DFT results

MAX-phase Ti2GaN (0001)/tetragonal MgSiAs2 (100) stack
functional: r²SCAN+rVV10
shortest distance across the interface: 2.41 angstrom
interfacial dipole energy: 0.499 eV

La3AlGe (Pmc21), (120) surface
functional: r²SCAN
work function Φ: 3.22 eV

tetragonal Zn3P2 (100)/tetragonal SnO2 (100) stack
functional: r²SCAN+rVV10 with HSE06 band edges
barrier height for holes going from Zn3P2 to SnO2: 3.04 eV
barrier height for electrons going from SnO2 to Zn3P2: 1.36 eV

hexagonal WSe2 (0001)/tetragonal InGaAs2 (112) [zincblende (110)] stack
functional: r²SCAN+rVV10
work per unit area to separate the interface into two free surfaces: 0.258 J/m²
shortest distance across the interface: 3.40 angstrom
interfacial dipole energy: -0.0508 eV

zinc-blende ZnTe (110)/cubic InP (110) stack
functional: r²SCAN+rVV10 with HSE06 band edges
barrier height for holes going from ZnTe to InP: 0.290 eV
barrier height for electrons going from InP to ZnTe: 0.942 eV

rock-salt NaH (100)/hexagonal MoSe2 (0001) stack
functional: r²SCAN+rVV10
work per unit area to separate the interface into two free surfaces: 0.250 J/m²
shortest distance across the interface: 3.13 angstrom
interfacial dipole energy: -0.407 eV

perovskite KMgH3 (110)/tetragonal AgAlSe2 (101) stack
functional: r²SCAN+rVV10
work per unit area to separate the interface into two free surfaces: 0.807 J/m²
shortest distance across the interface: 1.68 angstrom
interfacial dipole energy: -1.59 eV

In0.0625Ga0.9375N/Al0.3125Ga0.6875N (substrate: GaN(0001))
functional: HSE06 + spin-orbit coupling
remark: this method failed a lab check: barrier for holes
barrier height for holes going from In0.0625Ga0.9375N to Al0.3125Ga0.6875N: 0.312 eV

Pm-3m HoRh(110) on R3m InGaZnO4(11-20)
functional: r²SCAN+rVV10
shortest distance across the interface: 2.12 angstrom
interfacial dipole energy: -0.355 eV

GaN covered by Al2Si2O7
functional: r²SCAN with hybrid band edges
remark: a learned potential made the glass
hole barrier height: 1.68 eV

tetragonal Sr4As2O (001)/rhombohedral MgCO3 (10-14) stack
functional: r²SCAN+rVV10
work per unit area to separate the interface into two free surfaces: 0.622 J/m²
shortest distance across the interface: 2.50 angstrom
interfacial dipole energy: -0.372 eV

tetragonal Cu2HgGeS4 (110)/cubic CdSe (110) stack
functional: r²SCAN+rVV10 with HSE06 band edges
barrier height for holes going from Cu2HgGeS4 to CdSe: 0.478 eV
barrier height for electrons going from CdSe to Cu2HgGeS4: 0.171 eV